{"formula": "intermetallic ZrPtCuAl", "sg": "F4̄3m", "xc": "r2SCAN", "formation enthalpy [eV atom⁻¹]": -0.82}
{"formula": "Hf₄SnSe₉Te", "sg": "Cm", "case": "2D sheet, layer count 1", "xc": "r2SCAN+D3(BJ)", "formation enthalpy [eV atom⁻¹]": -1.17}
{"formula": "Ba3InSb2O9", "sg": "P-3m1", "xc": "r2SCAN+D3(BJ)", "formation enthalpy [eV atom⁻¹]": -2.39}
{"formula": "intermetallic AuSn₂Bi", "sg": "R3̄m", "xc": "rMS-RPBEl", "remark": "doubtful: it includes the strain energy of another functional's geometry", "formation enthalpy [eV atom⁻¹]": -0.08}
{"formula": "Zr₆SeS₃", "sg": "Amm2", "xc": "r2SCAN+rVV10", "remark": "doubtful: it includes the strain energy of another functional's geometry", "formation enthalpy [eV atom⁻¹]": -1.43}
{"formula": "scandium silver rhodium germanide Sc₃Ag₂RhGe₃", "sg": "Amm2", "xc": "HSE06", "formation enthalpy [eV atom⁻¹]": -0.78}
{"formula": "intermetallic Ru₅Ni₂Pt", "sg": "Cm", "xc": "r2SCAN", "formation enthalpy [eV atom⁻¹]": 0.15}
{"formula": "GeSiO₄", "sg": "Pmmm", "xc": "LAK", "remark": "doubtful: it includes the strain energy of another functional's geometry", "formation enthalpy [eV atom⁻¹]": -2.30}
{"formula": "cesium rubidium palladium selenide CsRbPdSe₂", "sg": "Imm2", "xc": "r2SCAN+SOC", "remark": "doubtful: it includes the strain energy of another functional's geometry", "formation enthalpy [eV atom⁻¹]": -1.05}
{"formula": "intermetallic MnFe₂Al₃", "sg": "P4/mmm", "xc": "N12", "remark": "doubtful: it includes the strain energy of another functional's geometry", "formation enthalpy [eV atom⁻¹]": -0.44}
{"formula": "titanium tantalum niobium carbide Ti₃Ta₄NbC₄", "sg": "P3m1", "xc": "r2SCAN", "formation enthalpy [eV atom⁻¹]": -0.72}
{"formula": "BaGe7P12", "sg": "R-3", "xc": "SG4", "formation enthalpy [eV atom⁻¹]": -0.18}
{"formula": "HfZrNb2N4", "sg": "C2/m", "xc": "LDA", "remark": "doubtful: it includes the strain energy of another functional's geometry", "formation enthalpy [eV atom⁻¹]": -1.81}
{"formula": "sodium actinium lead selenide NaAcPb₂Se₄", "sg": "I4̄m2", "xc": "HSE06", "formation enthalpy [eV atom⁻¹]": -1.27}
{"formula": "D019 MoIr₃", "xc": "r2SCAN+SOC", "formation enthalpy [eV atom⁻¹]": -0.35}
{"formula": "intermetallic CaYAuSn", "sg": "F4̄3m", "xc": "rev-vdW-DF2", "remark": "doubtful: it includes the strain energy of another functional's geometry", "formation enthalpy [eV atom⁻¹]": -0.78}